MnP-type SnPd was studied in r2SCAN, where its net magnetization equals 0.00 μB per atom.

Within r2SCAN, ReBa2H7 [Fmm2] is found to have a D_calc of 5.38 g cm⁻³, an E_compound − E_competing phases of -41 meV per atom and an atomisation energy per atom of 3.29 eV/atom.

a (01-15)-oriented Sc3LiS4 surface [R-3m] was studied in r2SCAN+rVV10, where its surface formation energy equals 0.85 J m-2.

Within r2SCAN, ZnCuYAs2 [P3m1] is found to have a D_calc of 6.27 g cm⁻³, an E_compound − E_competing phases of 9 meV per atom and an atomisation energy per atom of 3.86 eV/atom.

Within r2SCAN, RaGeO3 [P212121] is found to have a formation energy from the elements of -2.43 eV/atom.

Within PBEsol, a (001)-oriented Tc4VTi surface [P4/mmm] is found to have a surface formation energy of 3.25 J m-2.

Within r2SCAN+U+rVV10, vanadia (V2O5) [P21/m] (spin polarisation off) is found to have a formation energy from the elements of -2.24 eV/atom. In experiments on V2O5 (Pmmn), the formation enthalpy is -373 kcal/mol (298 K).

Li3Se4 [C2/m] was studied in r2SCAN+D4, where its cell volume per atom equals 22.0 A^3/atom.

Within HSE06, Sc2PrBaTlSe2S4 [Cc] (remark: 4f levels left out) is found to have a theoretical bandgap of 2.21 eV.

Within r2SCAN, MgBeO2 [I-42d] is found to have an absolute ratio of negative- to positive-Grüneisen mode contributions to thermal expansion at room temperature, calculated with r²SCAN of 14 % and a fully quasi-harmonic mean linear thermal expansivity at room temperature computed with r2SCAN of 4.9 ppm/K.

Al6Ba3Si2O16 [P1] was studied in HSE06, where its theoretical bandgap equals 6.06 eV.

Within r2SCAN, SrPa2O6 [P-3m1] is found to have a r2SCAN Boltzmann-transport lattice thermal conductivity κ_l along the best-conducting direction at room temperature of 8.21 W/(m·K).

ordered Mg0.5Cd0.5Te2 [R-3] (temperature: 900, bands: hse06, carriers: electrons, doping: 19) was studied in AMSET without the carriers' screening of phonons (r2SCAN's bands fitted to HSE06's, with spin-orbit coupling), where its AMSET electron drift mobility at T = 900 K equals 6 cm2/V·s, its electron drift mobility along the second-best axis at T = 900 K from AMSET equals 6 cm2/V·s, its POP share of the total electron scattering rate at 900 K (pure crystal) equals 96 %, its Fröhlich scattering rate for electrons in the pristine material at 900 K equals 241.3 per ps, its electron drift mobility μ computed using AMSET at a carrier density of 10¹⁹ cm⁻³ and 900 K equals 5 cm2/V·s and its electrical conductivity at an electron concentration of 10¹⁹ cm⁻³ and 900 K (AMSET) equals 8 S/cm.

Within r2SCAN, BiW8Ti [P4/nmm] is found to have a net magnetization of 0.00 μB per atom.

Within r2SCAN+rVV10, Si2CN4 [C2] is found to have a theoretical bandgap of 5.17 eV.

GaGeAs [P41212] was studied in r2SCANh, where its theoretical direct gap E_g^dir equals 1.48 eV, its bandgap calculated with spin–orbit coupling (SOC) equals 1.47 eV, its D_calc equals 5.12 g cm⁻³ and its E_compound − E_competing phases equals 103 meV per atom.